Crystal  Case  Theory  Remark  Base-10 logarithm of the unimolecular rate constant from the adsorbed state in s⁻¹ at 250 °C
amorphous HfO₂ with 6.7 OH per 100 Å² of surface  reaction [C7H17NO2Si]H* + Hf(NMe2)4 → [C7H17NO2Si]Hf(NMe2)3* + HNMe2 (Hf(NMe2)4 = tetrakis(dimethylamido)hafnium) at a full inhibitor layer of (3-aminopropyl)triethoxysilane (bound by APTES + H* → SiC7H18NO2* + C2H6O; 1.7 per nm²), less one molecule per cell,, 1.19 nm² supercell, gas pressure 10 Pa  transition-state theory on optB88-vdW//r²SCAN+rVV10  not checked against measurements; one patch of a glass that a learned potential made; the reference layer relaxed to a lower form; with estimated vibrations  -3.2